Calculated properties

We ran r²SCAN on ZnAgPO<sub>4</sub> [I-4] and found that its m<sub>e</sub>* is 0.44 m0.
When Ge [P4<sub>3</sub>2<sub>1</sub>2] (-1.5% biaxial strain parallel to (001)) is calculated with HSE, the lattice strain Δd/d<sub>0</sub> of the (001) planes is 0.894 %.
We ran HSE on PdWHf<sub>2</sub> [P4/mmm] (+1.5% axial strain in the [110] direction) and found that its theoretical band gap is 0.0 eV.
When ordered Cs<sub>0.5</sub>K<sub>0.5</sub>H [R3m] is calculated with DD-r²SCANH, the theoretical lowest direct bandgap is 5.288 eV.